With rev-vdW-DF2, we obtain for Ru(EtCp) adsorbed on Ru(10-15) precovered with 11.8 O per nm² (cell cross-section 1.35 nm^2) (remark: the search may have missed a lower arrangement of the layer) a shortest bond from adsorbate Ru to surface Ru of 2.74 Å, a longest C-C bond length within the adsorbate of 1.53 Å and a longest Ru-C bond length within the adsorbate of 2.22 Å.